Simulation summary

TaHfTe4 (No. 10), atomically thin sheet, 3L / rev-vdW-DF2 / workfunction 4.71 eV
In2ScYN4 (No. 166), (11-20)-oriented surface, 5.0 Å slab / PBEsol / workfunction 3.84 eV
Ru2P (No. 62), (010)-oriented surface, 3.8 Å slab / PBE / workfunction 4.75 eV
Co2P (No. 62), (001)-oriented surface, 6.5 Å slab / PBEsol / workfunction 4.93 eV
bcc Fe (Im-3m), (001) surface, 14.2 Å film / r2SCAN / workfunction 3.73 eV [expt.: work function = 4.4 eV ((001) face, approximate value)]
Al5Co2 (No. 12), (100)-oriented surface, 4.2 Å slab / WC / workfunction 4.22 eV
CoCuGeSi (Pmn21), (010) surface, 5.6 Å film / LDA / workfunction 5.06 eV
CoCu (P-6m2), (11-20) surface, 8.6 Å film / PBE / workfunction 3.91 eV
Ta2Si (No. 140), (101)-oriented surface, 5.9 Å slab / PBE / workfunction 3.91 eV
Pd, (10-10) slab, approximately 14 Å thick / r2SCAN / workfunction 5.19 eV
NbS2 (No. 136), (100)-oriented surface, 9.0 Å slab / LDA / workfunction 5.69 eV
FeCoNi2 (Pmmm), (110) surface, 6.0 Å film / PBEsol / workfunction 5.14 eV
Ge2SiC (No. 31), (100)-oriented surface, 6.2 Å slab / r²SCAN+SOC (remark: doubtful) / workfunction 4.46 eV
SrSi2 (No. 212), (001)-oriented surface, 6.5 Å slab / revTPSS / workfunction 3.36 eV
GaBNSb (No. 156), (11-20)-oriented surface, 5.2 Å slab / PBE / workfunction 4.45 eV
L10 FeNi, (101)-oriented surface, 16.5 Å slab / r2SCAN / workfunction 4.91 eV